Computed values

r2SCAN on HSE06 geometries run on theta-Al2O3, (H_i + V_Al) complex, charge -1, spin 1/2, on the Al site with 4 O at a mean 1.77 Å, about Cs symmetry, nucleus: Al with 6 O at 1.87 to 1.97 Å, part of the defect, 3.56 Å from the atom with the most spin (remark: the isotropic part lacks core polarization) finished: isotropic ²⁷Al HFCC = -1.26 MHz, ²⁷Al anisotropic hyperfine constant b (A∥ = a + 2b) = 0.41 MHz
LAK on r2SCAN geometries run on amorphous Ga-Zn-O with Ga:Zn = 5:1, O atom (bonded to 3 Ga; to 2 Ga without the defect; 3.01 Å from the defect) at an O vacancy (charge 0; the missing O was bonded to 3 Ga; nearest metals Ga at 1.3 Å, Ga at 1.4 Å, Ga at 3.0 Å, Ga at 3.2 Å and Ga at 3.5 Å) (remark: such values missed their lab check; a learned potential made the glass; includes a lasting rearrangement of the glass) finished: ¹⁷O quadrupole coupling constant (C_Q) = 5.81 MHz
DD-PBE0 on HSE06 geometries run on HfZrO4 in Pc, no. 7, (V_Hf + W_Hf) complex, polar orthorhombic phase, Hf and Zr in alternate (001) planes, charge -1, spin 1/2, about C1 symmetry, nucleus: W with 7 O at 1.74 to 2.30 Å, part of the defect, 3.67 Å from the atom with the most spin (remark: this charge is never the stable one) finished: Voronoi atomic spin population ρ = -0.001 electrons
harmonic transition-state theory on rev-vdW-DF2 run on reaction SiH3CH3* → CH3* + SiH3* on Si-terminated NiSi2(111) precovered with 1.7 PF3 per nm², slab cell with a surface area of 1.15 nm² (remark: this method missed its lab check on clean surfaces' barriers; an adsorbed state may be short-lived) finished: log10(k_rev/s⁻¹) at 300 °C, per site at unit coverages = -9.7
harmonic transition-state theory on r2SCAN+rVV10//rev-vdW-DF2 run on reaction Al(CH3)2Cl* → Al(CH3)2* + Cl* on Al-terminated θ-CuAl2(001) precovered with 1.1 iPr-amd per nm², 1.83 nm² cell, iPr-amd: N,N'-diisopropylacetamidinate (remark: the same calculation in rev-vdW-DF2 missed its lab check on clean surfaces' barriers; may be too fast, as any rise to the separated fragments isn't counted) finished: 200 °C forward rate constant, log10(k/s⁻¹) = 8.9, 300 °C forward rate constant, log10(k/s⁻¹) = 9.6, 400 °C forward rate constant, log10(k/s⁻¹) = 10.1, log₁₀ of the reaction probability per gas-surface collision at 300 °C, without blocking by the layer = 0.0
PBE0-D3(BJ)//ωB97X-D3(BJ) run on reactant adduct in the vapor-phase ligand-exchange step TaBr5 + SiH2I2 → TaBr4I + SiH2BrI, spin multiplicity 1 (remark: not checked against measurements) finished: H_rel (298 K, separated reactants as zero) = -22.4 kJ mol⁻¹
HSE06 on r2SCAN geometries run on amorphous Ga-Zn oxide (Ga:Zn = 1:2), Zn atom (bonded to 4 O at 1.90 to 2.00 Å), defect-free, quenched sample 7 (remark: such values missed their lab check; a learned potential made the glass) finished: zinc-67 quadrupolar coupling C_Q = 15.1 MHz
HSE06 on r2SCAN+rVV10 geometries run on polar orthorhombic HfO2 with Ce substituting for 12.5% of the cations, (001) film, 0% biaxial strain, Hf28Ce4O64 SQS cell, homogeneous polarization switching with polar and spacer layers interchanged (remark: not checked against measurements) finished: energy barrier to polarisation reversal, ΔE_b = 58.3 meV per formula unit
r2SCAN + T-matrix and Boltzmann transport run on zinc-blende InAs in F-43m, Bi on As's site, neutral, 1e20 defects/cm³ (remark: this method missed its lab check; the host's gap nearly or wholly closes in this functional) finished: mean phonon-defect scattering rate τ⁻¹ at a frequency of 0.5 THz = 0.13 ns⁻¹, mean phonon-defect scattering rate τ⁻¹ at a frequency of 1 THz = 25 ns⁻¹, mean phonon-defect scattering rate τ⁻¹ at a frequency of 1.5 THz = 41 ns⁻¹, mean phonon-defect scattering rate τ⁻¹ at a frequency of 2 THz = 32 ns⁻¹
DFT (r2SCAN) run on a-In–Ga–Zn–O with cation ratio In:Ga:Zn = 2:1:3, Ga atom (bonded to 4 O; 2.98 Å from the defect) at interstitial H (charge -1; as H on metal; nearest metals Zn at 1.7 Å, Ga at 1.8 Å, In at 2.6 Å, Ga at 3.0 Å and Zn at 3.0 Å) (remark: not checked against measurements; a learned potential made the glass; usually not the lowest form at this charge; without the cell's charged background, about 0.2 eV higher per unit of positive charge; with the core hole its sign may differ) finished: initial-state Ga 1s core-level binding energy shift relative to the Ga average in the defect-free film = 0.06 eV, change in the atom's initial-state Ga 1s binding energy on introducing the defect = -0.06 eV
DFT (LDA) run on ZrO2 in the polar orthorhombic Pca2_1 phase, (101) film under +2% biaxial strain, lowest of the unconstrained polarization-reversal paths found, 32 f.u. reversed (remark: not checked against measurements; its saddle is one of uniform reversal) finished: energy barrier to polarisation reversal, ΔE_b = 24.5 meV per formula unit
PBEsol on HSE06 geometries run on alpha-quartz SiO2 in P3221, no. 154, (Zr_Si + C_Si) complex, charge +1, spin 1/2, about C1 symmetry, nucleus: Zr with 4 O at 1.90 to 2.07 Å, part of the defect, 2.98 Å from the atom with the most spin finished: C_Q(⁹¹Zr) = 28.4 MHz, Voronoi atomic spin population ρ = -0.002 electrons